PET-MAD-S 1.6 (machine-learned potential) gives InAl5P2Sb4 (Cm) an atomic volume of 27.1 A^3/atom.